Simulation summary

- RuAl(110) [Pm-3m] contact on Ca2Ta2O7(110) [Fd-3m]: r2SCAN+rVV10 with HSE06 band edges (remark: this method failed a lab check: a barrier's change between two metals on one substrate) electron Schottky barrier 1.46 eV, hole Schottky barrier 2.25 eV
- Fm-3m Cu(100) on P4/nmm AgLaOS(001), fit 2: r2SCAN+rVV10 with HSE06 band edges (remark: this method failed a lab check: a barrier's change between two metals on one substrate) electron Schottky barrier 1.64 eV, hole Schottky barrier 0.757 eV
- Te(10-10) [P3_121] deposited on InVO4(011) [Cmcm], lattice match 2: r2SCAN+rVV10 work of separation W_sep 0.364 J/m^2, shortest film–substrate distance 2.67 angstrom, interface dipole Δ -1.48 eV
- Co(0001) on BaSO4(001) (baryte structure): r2SCAN+rVV10 with HSE06 band edges electron Schottky barrier 4.00 eV
- Fm-3m Rh(110) on R-3m NaInSe2(10-14): r2SCAN+rVV10 (remark: this method failed a lab check: work of separation) work of separation W_sep 2.12 J/m^2
- TiAl(001) [P4/mmm] deposited on CaF2(111) [Fm-3m]: r2SCAN+rVV10 shortest film–substrate distance 1.99 angstrom, interface dipole Δ 2.49 eV
- ZrRu(110) [Pm-3m] contact on LaLuO3(100) [Pnma]: r2SCAN+rVV10 with HSE06 band edges (remark: this method failed a lab check: a barrier's change between two metals on one substrate) electron Schottky barrier 2.91 eV, hole Schottky barrier 3.65 eV
- Ga2Te5(100) [I4/m]/Ge(111) [Fd-3m]: r2SCAN+rVV10 with HSE06 band edges valence-band edge of Ga2Te5 above that of Ge -0.873 eV, conduction-band edge of Ga2Te5 above that of Ge -0.0486 eV
- PtTeSe on WTeSe: HSE06 with r2SCAN's spin-orbit shift calculated bandgap of WTeSe 1.49 eV, calculated bandgap of PtTeSe 1.13 eV
- orthorhombic lanthanum scandate: r2SCAN adhesion work on the Ag(001) surface (r2SCAN meta-GGA) 0.71 J/m^2, r2SCAN wetting ratio with Ag(001) 0.35
- Cu(110) [Fm-3m] contact on As2Se3(010) [P2_1/c]: r2SCAN+rVV10 with HSE06 band edges (remark: this method failed a lab check: a barrier's change between two metals on one substrate) electron Schottky barrier 1.59 eV, hole Schottky barrier 0.376 eV
- CaHI(001) [P4/nmm]/Ge(100) [Fd-3m]: r2SCAN+rVV10 with HSE06 band edges valence-band edge of CaHI above that of Ge -1.88 eV, conduction-band edge of CaHI above that of Ge 1.36 eV
- PtS2/MoTeSe bilayer: HSE06 with r2SCAN's spin-orbit shift calculated bandgap of MoTeSe 1.59 eV, calculated bandgap of PtS2 2.62 eV
- Mg(10-11) [P6_3/mmc] deposited on RbDyS2(10-14) [R-3m]: r2SCAN+rVV10 (remark: this method failed a lab check: work of separation) work of separation W_sep 0.463 J/m^2
- Ra3Lu4O9 in R-3m, rhombohedral: r2SCAN cell volume per atom 16.6 Å³ per atom
- Ba3As14(010) [P2_1/c]/Ge(110) [Fd-3m]: r2SCAN+rVV10 with HSE06 band edges valence-band edge of Ba3As14 above that of Ge -1.62 eV, conduction-band edge of Ba3As14 above that of Ge -0.528 eV
- NaBr(100) [Fm-3m] deposited on KNO3(11-20) [R3m]: r2SCAN+rVV10 work of separation W_sep 0.294 J/m^2, shortest film–substrate distance 2.35 angstrom, interface dipole Δ 0.523 eV
- CaPtO3(110) [Cmcm]/NbFeSb(110) [F-43m]: r2SCAN+rVV10 with HSE06 band edges valence-band edge of CaPtO3 above that of NbFeSb -0.340 eV, conduction-band edge of CaPtO3 above that of NbFeSb 1.51 eV
- a-SiO2/(Tm,In)Ox/a-HfO2 (Tm:In = 75:25 in the interlayer): r2SCAN (remark: a learned potential made the glass) change in threshold voltage -0.171 V, extra thickness 2.51 angstrom, formation energy per cation from the crystalline oxide 0.237 eV
- Cu(001)/scheelite-type PbWO4(001) interface: r2SCAN+rVV10 interfacial distance 1.65 angstrom
- MoTe2(001) [P2_1/m] deposited on MoGe2(001) [Pnma]: r2SCAN+rVV10 work of separation W_sep 1.39 J/m^2, shortest film–substrate distance 2.66 angstrom, work function of MoTe2 minus that of MoGe2 0.424 eV
- Nb3Sn(111) [Pm-3n] deposited on RbLuO2(10-14) [R-3m], lattice match 2: r2SCAN+rVV10 (remark: this method failed a lab check: work of separation) work of separation W_sep 1.41 J/m^2
- BaO(100) [Fm-3m]/CuSbS2(001) [Pnma]: r2SCAN+rVV10 with HSE06 band edges valence-band edge of BaO above that of CuSbS2 -0.418 eV, conduction-band edge of BaO above that of CuSbS2 1.17 eV
- SrAg5(10-10) [P6/mmm] contact on Mg2V2O7(001) [P-1]: r2SCAN+rVV10 with HSE06 band edges (remark: this method failed a lab check: a barrier's change between two metals on one substrate) electron Schottky barrier 0.386 eV, hole Schottky barrier 3.84 eV